First-principles data

When a Pca2_1 Hf<sub>0.5</sub>Zr<sub>0.5</sub>O<sub>2</sub>(111) ferroelectric capacitor with Rh(111) electrodes under short-circuit boundary conditions (6 cation planes thick, ordered alloy, fcc Rh strained to fit the film, abrupt single-domain model, polarization counted from cubic fluorite, with 1/2 N added for each outermost cation at its top interface, polarized away from the top interface, at the interface that the polarization points toward) is calculated with r2SCAN+rVV10 (remark: not checked against measurements), the areal density of contacts between oxygen in the film and rhodium in the electrode is 6.6 per nm², the shortest O(film)–Rh(electrode) distance is 2.02 Å, the interatomic distance averaged over O(film)···Rh(electrode) contacts is 2.06 Å, the areal density of contacts between zirconium in the film and rhodium in the electrode is 17.7 per nm², the shortest Zr(film)–Rh(electrode) distance is 2.87 Å and the interatomic distance averaged over Zr(film)···Rh(electrode) contacts is 3.37 Å.